First-principles data

GaS (gallium(II) sulfide) in P6₃mc, freestanding sheet, 3L by PET-OMat-S+D3(BJ) (machine-learned potential) → cleavage energy 0.30 J/m²
InSe (indium monoselenide) in R3m, freestanding sheet, 3L by PBE+D4 → cleavage energy 0.32 J/m²